* YbTl3, (111) film, about 8 Å thick, with In for the outermost Tl: MVS (remark: doubtful) density of states within about 0.2 eV of the Fermi level 0.571 states/eV per atom
* intermetallic Mg2Y2Cu (No. 72), (100) face, film thickness 9.5 Å: r²SCAN density of states within about 0.2 eV of the Fermi level 1.015 states/eV per atom
* intermetallic Ag8Cu, (100)-oriented slab, ~9 Å thick ({731} of the parent cubic lattice), outermost Ag replaced by Pd: r²SCAN density of states within about 0.2 eV of the Fermi level 0.310 states/eV per atom
* intermetallic Zn4Al3 (No. 176), (0001) face, film thickness 11.5 Å: HLE17 (remark: doubtful) density of states within about 0.2 eV of the Fermi level 0.363 states/eV per atom
* intermetallic Ag2Cu (No. 129), (101) face, film thickness 8.2 Å: rMS-RPBEl density of states within about 0.2 eV of the Fermi level 0.311 states/eV per atom
* Ti2W2CN (I-4m2), (100) surface, 4.2 Å film: GGA-PBEsol density of states within about 0.2 eV of the Fermi level 0.764 states/eV per atom
* WMoRu6 (P-3m1), (10-11) surface, 8.3 Å film: r²SCAN density of states within about 0.2 eV of the Fermi level 1.026 states/eV per atom
* Ti2Al (P63/mmc), (10-10) surface, 15.6 Å film: HSE density of states within about 0.2 eV of the Fermi level 0.777 states/eV per atom
* SrMgPdSi2 (I-4m2): HSE density of states within about 0.2 eV of the Fermi level 0.255 states/eV per atom
* intermetallic ZrTiZnGa (No. 119), (100) face, film thickness 6.2 Å: GGA-PBEsol density of states within about 0.2 eV of the Fermi level 1.137 states/eV per atom
* In2BPAs2 (No. 44): r²SCAN density of states within about 0.2 eV of the Fermi level 0.031 states/eV per atom
* Ca2Pd6Ga (C2/m), (001) surface, 5.9 Å film: r2SCAN+D3(BJ)-ATM density of states within about 0.2 eV of the Fermi level 0.275 states/eV per atom